Simulation summary

Crystal & Space group & Case & Method & Remark & Volume [Å³ per atom] \\
\hline
BaSrHf2O6 & R3 & - & SevenNet-l3i5 (machine-learned potential) & - & 15.8 \\
tetragonal Cs2MgSiS4 & I-42m, No. 121 & - & PBEsol & - & 27.4 \\
hexagonal Ti6Zn2C & P-62m, No. 189 & - & GAM & - & 15.0 \\
Ca6SeS5 & C2/m & - & PBEsol & - & 22.8 \\
orthorhombic B2PAs & Pmc21, No. 26 & biaxially strained by -1.2% in the (001) plane & PBEsol & - & 12.2 \\
monoclinic Cd3ZnSe3Te & Pm, No. 6 & - & r2SCAN & - & 28.7 \\
monoclinic Cs2Na3LiBiAs & Pm, No. 6 & - & LDA & - & 32.6 \\
orthorhombic Mg3ZnCd & Imm2, No. 44 & - & PET-OMat-S (machine-learned potential) & - & 21.4 \\
hexagonal Ti3IrGa5 & P-62m, No. 189 & - & r²SCAN+SOC & - & 15.7 \\
tetragonal W2GaP & P4mm, No. 99 & - & PBEsol & - & 14.4 \\
rhombohedral In4GaAs2Sb3 & R3m, No. 160 & - & HSE06 & - & 31.2 \\
Ba2HfMnO6 & Fm-3m & - & PBEsol & not the ground state & 12.8 \\